Simulation summary

hydroxylated monoclinic HfO₂(001) surface (7.6 bridging OH/nm²), surface Hf atom (bonded to 6 O, and to N of the adsorbate; 1.0 Å below the adsorbate-free surface's top heavy atom) beside the adsorbed product of the step O-H* + Sn(NMe2)4 → O-Sn(NMe2)3* + HNMe2, θ = 0.95 nm⁻² by r2SCAN+rVV10 (remark: the product may have lower forms) => shortest bond length Hf-O 2.00 Å, longest bond length Hf-O 2.40 Å, bond length Hf-N (to the adsorbate) 2.48 Å